* Co₁₅AuGa₁₆ intermetallic (space group Fm3̄m, cubic), (1 1 0) surface plane: DFT (r2SCAN) γ_surf 1.46 J m⁻²
* Al4BiSb3 (space group I-42m), interstitial H: r2SCAN, against HSE06's band edges donor ionization energy ΔE_D from the conduction band edge 1.05 eV, acceptor level above the VBM 0.49 eV, energy separation between the deepest defect level and the nearest band edge 0.49 eV, formation energy of H_i⁺ at the VBM 1.24 eV
* Sr₃LuScO₆ (strontium lutetium scandium oxide) (space group R3̄c, rhombohedral), (112̄0) surface plane: DFT (r2SCAN) γ_surf 0.97 J m⁻²
* AlB2-type TiB2 (space group P6/mmm), (10-11) surface: DFT (r2SCAN) r²SCAN ΔE_ads(H) -0.98 eV, r²SCAN ΔE_ads(N) -1.56 eV, r2SCAN-calculated ΔΔE_ads(H − N) 0.57 eV
* K₃CuF₆ (potassium copper fluoride) (space group P2₁/c, monoclinic): DFT (r2SCAN) formation energy per atom -2.57 eV/atom
* Zr₅AgHg₂ intermetallic (space group I4/mcm, tetragonal): DFT (r2SCAN) formation energy per atom -0.14 eV/atom
* AlTiNbO₆ (aluminum titanium niobium oxide) (space group Cmmm, orthorhombic): hybrid DFT (HSE06) calculated bandgap 3.37 eV
* Cr₄ZrN₅ (chromium zirconium nitride) (space group I4/m, tetragonal), (1 0 0) surface plane: DFT (r2SCAN) γ_surf 1.98 J m⁻²
* Sr₅Sn₂P₆ (strontium tin phosphide) (space group Pbam, orthorhombic): hybrid DFT (HSE06) calculated minimum vertical gap between the valence and conduction bands 1.04 eV, calculated E_g (with SOC) 1.01 eV
* LiMg7GeV15O32 (space group R3): r2SCAN+U formation energy per atom -2.64 eV/atom
* NaCaZrNbO₆ (space group P2₁, monoclinic): DFT (r2SCAN) total magnetic moment per atom 0.00 Bohr magnetons per atom
* ordered Rb₂Li₂CuGaSe₂.₅S₁.₅ (space group C2, monoclinic): DFT (r2SCAN) bulk modulus B 27 GPa
* Sr₃Y₈MnF₃₂ (strontium yttrium manganese fluoride) (space group Pm, monoclinic): r2SCAN0 (remark: the magnetic order is undecided) max. atomic moment 4.36 μB, magnetisation μ_0M 0.10 T
* VRe2 (space group I4/mmm): DFT (r2SCAN) volume per atom 14.1 A^3/atom
* Ba₃SnGe₃Se (space group Pnma, orthorhombic): DFT (r2SCAN) volume per atom 33.5 A^3/atom
* Ir₄Si₃As₂Te₃(0 2 1) surface (space group P1, triclinic): r2SCAN+rVV10 (remark: may be polar) γ_surf 1.42 J m⁻²
* ordered TlGaSe₁.₅S₀.₅ (space group C2/c, monoclinic): DFT (r2SCAN) formation energy per atom -0.71 eV/atom
* K₄Sc₁₄S₂₁ (potassium scandium sulfide) (space group C2/m, monoclinic): DFT (r2SCAN) volume per atom 22.1 A^3/atom
* Zr₄PbO₂ (zirconium lead oxide) (space group P6₃/mmc, hexagonal): DFT (r2SCAN) total magnetic moment per atom 0.00 Bohr magnetons per atom
* Ta₂W₉As (tantalum tungsten arsenide) (space group P4/nmm, tetragonal): DFT (PBEsol) formation energy per atom -0.07 eV/atom
* ordered Li₂MgGe₀.₅Si₁.₅Te₂S₄ (space group P1, triclinic): hybrid DFT (HSE06) calculated bandgap 2.60 eV
* Ca₃(PO₄)₂ (space group P2₁/c, monoclinic): DFT (r2SCAN) formation energy per atom -3.12 eV/atom [lab value: Ca3(PO4)2 (phase not stated): formation enthalpy -4125 kJ/mol, or -3.289 eV/atom (298 K)]
* SrMnO₄ (strontium manganese oxide) (space group P2₁/c, monoclinic): DFT (r2SCAN) bulk modulus B 61 GPa
* LiSi₂N₃ (space group Cmc2₁, orthorhombic): a calculation of effective masses (r2SCAN on HSE06's structure, without spin-orbit coupling) magnitude of the exchange splitting of the conduction band edge 0.00 eV, energy of the next band above the CBM at the same k-point, relative to the CBM 0.13 eV, minimum VB1–VB2 splitting over states near the VBM 0.00 eV, smallest principal effective mass of holes 0.97 mₑ, hole effective mass in the heaviest direction 5.35 mₑ, abs(E_v↑ − E_v↓) 0.00 eV
* LiY8Cu3P4O8 (space group P-3m1): DFT (r2SCAN) bulk modulus B 124 GPa
* LiInS₂ (lithium indium sulfide) (space group Pna2₁, orthorhombic): hybrid DFT (HSE06) calculated minimum vertical gap between the valence and conduction bands 3.36 eV [lab value: band gap 3.59 eV (298 K)]
* ZnNiP2S6 (space group C2): r2SCAN+rVV10 shear modulus G 24 GPa, E 59 GPa
* Li7Co(O2)8 (space group C2/m): r2SCANh formation energy per atom -0.97 eV/atom
* ErScNi (space group Pm), (010) surface, no spin: r2SCAN+rVV10 γ_surf 1.48 J m⁻²
* BaTiW₂₉Al₄Ge₂B₃₂ (space group Cmmm, orthorhombic): DFT (r2SCAN) volume per atom 11.3 A^3/atom
* TiV₂Tc₂ intermetallic (space group I4/mmm, tetragonal), (1 1 2) surface plane: DFT (r2SCAN) vacuum work function 4.08 eV
* PtAg intermetallic (space group P6̄m2, hexagonal): DFT (r2SCAN) bulk modulus B 181 GPa